DFT results

We ran r2SCAN+rVV10 on Bi4(P2S6)3 in #14 and found that its energy above the convex hull is 0.0 meV atom⁻¹, its crystal binding energy relative to isolated atoms is 3.48 eV atom⁻¹, its crystallographic density D_x is 3.98 g cm⁻³ and its formation energy with SOC is -0.329 eV atom⁻¹.

We ran r²SCAN on Ca5Zn2Sn5 in #71 and found that its theoretical band gap with SOC is 0.00 eV.